rhombohedral ordered Cs0.25Rb0.75GdS2 (space group R-3m, #166), at the lattice parameters of CsRb3Gd4Se8
functional: MACE-MPA-0 (machine-learned potential)
bulk modulus K: 24 GPa

tetragonal Sr4Zr3O10 (space group I4/mmm, #139), uniaxial ε_[110] = +2%, ε_⊥ = 0
functional: TASK
calculated minimum direct band gap: 4.609 eV

orthorhombic Hf2Zn3Si (space group Fmmm, #69)
functional: optB88-vdW
remark: doubtful: it includes the strain energy of another functional's geometry
E_f: -0.34 eV per atom

orthorhombic Ta3W2Mo3 (space group Pmmm, #47), under biaxial strain of +1% in the (001) plane
functional: rev-vdW-DF2
volume: 16.6 Å3/atom

tetragonal Mn2Ti2CSi2 (space group I4/mmm, #139), at the lattice parameters of Mn2Zr2CSi2
functional: PBEsol+SOC
net magnetization: 0.34 μB per atom

orthorhombic B3AlP3As (space group Pmm2, #25)
functional: PET-OMat-S (machine-learned potential)
E_f: -0.21 eV per atom

tetragonal AgZn2GaO4 (space group I-42m, #121), P = 4 GPa
functional: HSE06
calculated minimum direct band gap: 1.936 eV

orthorhombic ordered FeCo2Si1.5Ge0.5 (space group Pmm2, #25), -1% strain applied along the [001] axis
functional: PBEsol
net magnetization: 0.44 μB per atom

SnSSe (space group Ima2)
functional: rVV10
volume: 31.1 Å3/atom

rutile ruthenium oxide, under biaxial strain of -1% in the (001) plane
functional: PBEsol
near-Fermi-level density of states (DOS, window half-width ≈ 0.2 eV): 0.568 states/eV per atom
strain energy: 3.074 meV atom⁻¹
direction-averaged in-plane stress σ_ip (positive for tension): -4.453 GPa

orthorhombic ordered Sn0.4Ge0.6Se (space group Immm, #71), under biaxial strain of -3% in the (001) plane
functional: r2SCAN
largest Ge–ligand distance in the first coordination shell: 2.812 Å
ε_zz (z normal to the (001) plane): 2.000 %

Co2PtNi (space group Amm2), -1.5% biaxial strain in the (100) plane
functional: PBEsol
largest local spin magnetic moment μ_spin: 1.855 Bohr magnetons

tetragonal BeAg2GeS4 (space group I-4, #82)
functional: PET-OMat-S (machine-learned potential)
E_f: -0.45 eV per atom

triclinic C51H33Cl3O4S4 (space group P1, #1), P = 2 GPa
functional: RS-DDH
calculated minimum direct band gap: 4.421 eV

hexagonal ZrO (space group P-62m), +0.5% biaxial strain in the (0001) plane
functional: PBEsol
near-Fermi-level density of states (DOS, window half-width ≈ 0.2 eV): 0.060 states/eV per atom
strain energy: 0.641 meV atom⁻¹
direction-averaged in-plane stress σ_ip (positive for tension): 1.666 GPa

trigonal Ga3Se2S (space group P3m1, #156)
functional: r2SCAN+D3(BJ)
unit cell dimension a: 3.697 Å
c-axis length: 23.73 Å
density: 4.719 g/cm3
average nearest-neighbor distance: 2.410 Å

ZnTa2O6 (space group P42/mnm), +1.5% biaxial strain in the (100) plane
functional: HSE06
calculated minimum direct band gap: 4.396 eV
median ħω of optical transitions: 8.571 eV
expt.: unstrained ZnTa2O6 (Pbcn): band gap = 4.36 eV

orthorhombic ordered W1.5Mo0.5Si (space group Fmm2, #42)
functional: rSCAN
near-Fermi-level density of states (DOS, window half-width ≈ 0.2 eV): 0.585 states/eV per atom

hydrogen bromide phase III, under biaxial strain of -1.2% in the (001) plane
functional: MACE-MPA-0+D3(BJ) (machine-learned potential)
remark: doubtful: it relaxed to a cell whose proportions differ from the given one's by over 8%
strain energy: 0.119 meV atom⁻¹
direction-averaged in-plane stress σ_ip (positive for tension): -0.068 GPa

rhombohedral Sc2MnZrO6 (space group R3, #146)
functional: HSE06
net magnetization: 0.50 μB per atom

rhombohedral AlInTe3 (space group R3m, #160)
functional: rev-vdW-DF2
volume: 31.8 Å3/atom

tetragonal ordered Hf0.5Zr0.5IrCoCd (space group P-4m2, #115)
functional: MACE-MPA-0 (machine-learned potential)
E_f: -0.30 eV per atom

Sr6CTeCl6 (space group P4/mmm)
functional: PET-OMat-S (machine-learned potential)
arithmetic mean of the Voigt and Reuss shear moduli: 17.78 GPa
VRH-averaged elastic modulus E: 43.85 GPa
single-crystal elastic constant C11: 66.36 GPa
single-crystal elastic constant C12: 7.56 GPa
single-crystal elastic constant C13: 7.81 GPa
single-crystal elastic constant C33: 67.78 GPa

orthorhombic Pd4AuCuSn2 (space group Pmmm, #47)
functional: r2SCAN
remark: without LO-TO splitting
top zone-centre optical mode: 193 cm^-1

orthorhombic CoAl2SeO8 (space group Cmmm, #65)
functional: SevenNet-l3i5 (machine-learned potential)
arithmetic mean of the Voigt and Reuss shear moduli: 69.86 GPa
VRH-averaged elastic modulus E: 181.5 GPa
Poisson's ratio (Voigt–Reuss–Hill average): 0.299
longitudinal sound velocity v_l (polycrystalline): 7.225 km s⁻¹
transverse elastic wave velocity in the polycrystal: 3.868 km s⁻¹
Θ_D (elastic): 607.7 K

tetragonal TiRh4Zn2Ge (space group P4/mmm, #123)
functional: LDA
calculated electronic band gap: 0.00 eV

tetragonal ordered Si0.25Ge0.75 (space group I-42d, #122)
functional: r2SCAN
volume: 22.0 Å3/atom

Ru2Pd8Ga (space group C2/m)
functional: PET-OMat-S (machine-learned potential)
lowest optical phonon frequency at Γ (imaginary shown as negative): 77.35 cm^-1

orthorhombic potassium monouranate (K2UO4) (space group Cmmm, #65)
functional: revPBE0
remark: without LO-TO splitting
top zone-centre optical mode: 726 cm^-1

rhombohedral HgIn4Sb4Se (space group R3m, #160)
functional: PET-OMat-S (machine-learned potential)
single-crystal elastic constant C44: 14.09 GPa
Poisson's ratio (Voigt–Reuss–Hill average): 0.321
longitudinal sound velocity v_l (polycrystalline): 3.259 km s⁻¹
transverse elastic wave velocity in the polycrystal: 1.673 km s⁻¹
Θ_D (elastic): 169.6 K

tetragonal Au7Pt (space group I4/mmm, #139)
functional: PBEsol
calculated electronic band gap: 0.00 eV

cubic potassium tantalum oxide (KTaO3) (space group Pm-3m, #221), +2% biaxial strain in (110), no Poisson relaxation
functional: MACE-MPA-0 (machine-learned potential)
strain energy: 13.08 meV atom⁻¹
direction-averaged in-plane stress σ_ip (positive for tension): 7.674 GPa